At the MACE-MPA-0 (machine-learned potential) level, RbGaGeBrCl₅ (space group P1) shows a Debye temperature from elastic constants of 144.9 K.

According to PBEsol, CsRbGeCl4 (space group I4mm) has a Debye temperature from elastic constants of 176.4 K.

According to PBEsol, Mg2AuGaSe4 (space group I-42m) has a Debye temperature from elastic constants of 200.6 K.

At the PBEsol level, Ta₂Nb₄CN₂ (space group C2) shows a Debye temperature from elastic constants of 521.6 K.

At the HSE06 level, Zr₆Al₃CN₂ (space group C2/m) shows a Debye temperature from elastic constants of 530.3 K.

According to PBEsol, AsInO₃ (space group Pna2₁) has a Debye temperature from elastic constants of 399.9 K.

According to PET-MAD-S 1.6+D3(BJ) (machine-learned potential), Cs2RbKCl4 (space group P2/m) has a Debye temperature from elastic constants of 168.5 K.

According to HSE06, Rh₂PdAl (space group P4/mmm) has a Debye temperature from elastic constants of 394.2 K.

According to GFN1-xTB (tight binding), In₅P₄As (space group Imm2) has a Debye temperature from elastic constants of 246.2 K.

At the PBEsol level, MgLu2O4 (space group Imma) shows a Debye temperature from elastic constants of 363.5 K.

At the PBEsol level, PtCuAl2 (space group I-4m2) shows a Debye temperature from elastic constants of 364.0 K.

At the PBEsol level, LiMgCuSn (space group F4̄3m) shows a Debye temperature from elastic constants of 320.2 K.